Within ωB97X-D3(BJ), the gas-phase silylation TaI5 + Si2Cl6 → Ta(SiCl3)I4 + SiCl3I is found to have a Ta-I distance (reacting bond in the first reactant) of 2.61 Å, a Ta-I Mayer bond order (reacting bond in the first reactant) of 1.26, a Hirshfeld charge on the Ta in the first reactant of 0.34 e, a Si-Si distance (reacting bond in the second reactant) of 2.31 Å, a Si-Si Mayer bond order (reacting bond in the second reactant) of 0.90 and a Hirshfeld charge on the Si at the reaction site in the second reactant of 0.24 e.